Task: estimate the r2SCAN meta-GGA result for ordered Sc0.25In0.25Al0.25Ga0.25N (Pm, No. 6) (remark: doubtful: it includes the strain energy of another functional's geometry).
Answer: energy of mixing from ScInGa2N4 and ScInAl2N4 in the Pm structure -1.333 meV/atom